Calculated properties

compound & case & theory & result \\
\hline
isolated neutral Na–Hf atom pair & in the lowest electronic state located & scalar-relativistic r²SCAN & energy of the highest occupied orbital at an internuclear distance of 2 Å -2.75 eV; energy of the highest occupied orbital at an internuclear distance of 2.2 Å -2.65 eV; energy of the highest occupied orbital at an internuclear distance of 2.4 Å -2.55 eV; energy of the highest occupied orbital at an internuclear distance of 2.6 Å -2.82 eV; energy of the highest occupied orbital at an internuclear distance of 2.8 Å -2.93 eV \\
isolated neutral Cl–Co atom pair & in the lowest electronic state located & scalar-relativistic r²SCAN & energy of the highest occupied orbital at an internuclear distance of 1.1 Å -5.51 eV; energy of the highest occupied orbital at an internuclear distance of 1.2 Å -5.46 eV; energy of the highest occupied orbital at an internuclear distance of 1.3 Å -4.85 eV; energy of the highest occupied orbital at an internuclear distance of 1.4 Å -4.46 eV; energy of the highest occupied orbital at an internuclear distance of 1.5 Å -4.76 eV; energy of the highest occupied orbital at an internuclear distance of 1.6 Å -4.73 eV \\
isolated neutral P–Xe atom pair & in the lowest electronic state located & scalar-relativistic r²SCAN & energy of the highest occupied orbital at an internuclear distance of 1.2 Å -3.40 eV; energy of the highest occupied orbital at an internuclear distance of 1.3 Å -3.48 eV; energy of the highest occupied orbital at an internuclear distance of 1.4 Å -3.57 eV; energy of the highest occupied orbital at an internuclear distance of 1.5 Å -3.66 eV; energy of the highest occupied orbital at an internuclear distance of 1.6 Å -3.76 eV; energy of the highest occupied orbital at an internuclear distance of 1.8 Å -3.91 eV \\
isolated neutral V–Te atom pair & in the lowest electronic state located & scalar-relativistic r²SCAN & energy of the highest occupied orbital at an internuclear distance of 0.7 Å -3.84 eV; energy of the highest occupied orbital at an internuclear distance of 0.8 Å -3.46 eV; energy of the highest occupied orbital at an internuclear distance of 0.9 Å -4.48 eV; energy of the highest occupied orbital at an internuclear distance of 1 Å -4.12 eV; energy of the highest occupied orbital at an internuclear distance of 1.1 Å -5.32 eV; energy of the highest occupied orbital at an internuclear distance of 1.2 Å -4.60 eV \\
an isolated pair of neutral Na and Ga atoms & lowest electronic state found & scalar-relativistic r²SCAN & energy of the highest occupied orbital at an internuclear distance of 0.15 Å -3.52 eV; energy of the highest occupied orbital at an internuclear distance of 0.2 Å -3.86 eV; energy of the highest occupied orbital at an internuclear distance of 0.25 Å -3.14 eV; energy of the highest occupied orbital at an internuclear distance of 0.3 Å -3.14 eV; energy of the highest occupied orbital at an internuclear distance of 0.35 Å -3.44 eV; energy of the highest occupied orbital at an internuclear distance of 0.4 Å -4.21 eV \\
isolated neutral In–Hg atom pair & in the lowest electronic state located & scalar-relativistic r²SCAN & energy of the highest occupied orbital at an internuclear distance of 2.6 Å -3.41 eV; energy of the highest occupied orbital at an internuclear distance of 2.8 Å -3.31 eV \\
isolated neutral Na–Nb atom pair & in the lowest electronic state located & scalar-relativistic r²SCAN & energy of the highest occupied orbital at an internuclear distance of 0.2 Å -3.29 eV; energy of the highest occupied orbital at an internuclear distance of 0.25 Å -2.08 eV; energy of the highest occupied orbital at an internuclear distance of 0.3 Å -2.76 eV; energy of the highest occupied orbital at an internuclear distance of 0.35 Å -2.86 eV; energy of the highest occupied orbital at an internuclear distance of 0.4 Å -2.81 eV; energy of the highest occupied orbital at an internuclear distance of 0.45 Å -2.71 eV \\
an isolated pair of neutral He and Sb atoms & lowest electronic state found & scalar-relativistic r²SCAN & energy of the highest occupied orbital at an internuclear distance of 0.35 Å -6.07 eV; energy of the highest occupied orbital at an internuclear distance of 0.4 Å -6.12 eV; energy of the highest occupied orbital at an internuclear distance of 0.45 Å -6.16 eV; energy of the highest occupied orbital at an internuclear distance of 0.5 Å -6.15 eV; energy of the highest occupied orbital at an internuclear distance of 0.6 Å -5.94 eV; energy of the highest occupied orbital at an internuclear distance of 0.7 Å -5.59 eV \\
isolated neutral Rh–Ag atom pair & in the lowest electronic state located & scalar-relativistic r²SCAN & energy of the highest occupied orbital at an internuclear distance of 0.35 Å -5.31 eV; energy of the highest occupied orbital at an internuclear distance of 0.4 Å -5.14 eV; energy of the highest occupied orbital at an internuclear distance of 0.45 Å -4.44 eV; energy of the highest occupied orbital at an internuclear distance of 0.5 Å -5.39 eV; energy of the highest occupied orbital at an internuclear distance of 0.6 Å -5.45 eV; energy of the highest occupied orbital at an internuclear distance of 0.7 Å -4.90 eV \\
isolated neutral Zn–Pb atom pair & in the lowest electronic state located & scalar-relativistic r²SCAN & energy of the highest occupied orbital at an internuclear distance of 1.4 Å -5.63 eV; energy of the highest occupied orbital at an internuclear distance of 1.5 Å -5.58 eV; energy of the highest occupied orbital at an internuclear distance of 1.6 Å -5.38 eV; energy of the highest occupied orbital at an internuclear distance of 1.8 Å -5.07 eV; energy of the highest occupied orbital at an internuclear distance of 2 Å -4.82 eV; energy of the highest occupied orbital at an internuclear distance of 2.2 Å -4.61 eV \\
isolated neutral Ni–Rb atom pair & in the lowest electronic state located & scalar-relativistic r²SCAN & energy of the highest occupied orbital at an internuclear distance of 2 Å -2.97 eV; energy of the highest occupied orbital at an internuclear distance of 2.2 Å -3.26 eV; energy of the highest occupied orbital at an internuclear distance of 2.4 Å -3.02 eV \\
an isolated pair of neutral Sc and Mo atoms & lowest electronic state found & scalar-relativistic r²SCAN & energy of the highest occupied orbital at an internuclear distance of 1.2 Å -4.25 eV; energy of the highest occupied orbital at an internuclear distance of 1.3 Å -3.41 eV; energy of the highest occupied orbital at an internuclear distance of 1.4 Å -2.86 eV; energy of the highest occupied orbital at an internuclear distance of 1.5 Å -2.52 eV; energy of the highest occupied orbital at an internuclear distance of 1.6 Å -2.33 eV; energy of the highest occupied orbital at an internuclear distance of 1.8 Å -3.67 eV \\
isolated neutral Kr–Cd atom pair & in the lowest electronic state located & scalar-relativistic r²SCAN & energy of the highest occupied orbital at an internuclear distance of 3.5 Å -5.68 eV \\
isolated neutral Mn–Cu atom pair & in the lowest electronic state located & scalar-relativistic r²SCAN & energy of the highest occupied orbital at an internuclear distance of 0.6 Å -2.56 eV; energy of the highest occupied orbital at an internuclear distance of 0.7 Å -4.35 eV; energy of the highest occupied orbital at an internuclear distance of 0.8 Å -4.39 eV; energy of the highest occupied orbital at an internuclear distance of 0.9 Å -4.33 eV; energy of the highest occupied orbital at an internuclear distance of 1 Å -4.15 eV; energy of the highest occupied orbital at an internuclear distance of 1.1 Å -3.73 eV \\
isolated neutral Pd–Os atom pair & in the lowest electronic state located & scalar-relativistic r²SCAN & energy of the highest occupied orbital at an internuclear distance of 1.5 Å -4.09 eV; energy of the highest occupied orbital at an internuclear distance of 1.6 Å -4.57 eV; energy of the highest occupied orbital at an internuclear distance of 1.8 Å -4.55 eV; energy of the highest occupied orbital at an internuclear distance of 2 Å -4.15 eV; energy of the highest occupied orbital at an internuclear distance of 2.2 Å -4.15 eV \\
isolated neutral Te–Xe atom pair & in the lowest electronic state located & scalar-relativistic r²SCAN & energy of the highest occupied orbital at an internuclear distance of 3.75 Å -5.41 eV \\